formula  space group  system  method  calculated lowest direct band-gap energy E$_{dir}$ [eV]  lab value
wurtzite ZnS  #186  -1.6% uniaxial strain along [11-20]  DFT-PBEsol  2.103  unstrained ZnS (2H, P63mc): band gap 3.91 eV (2 K, gap at Gamma)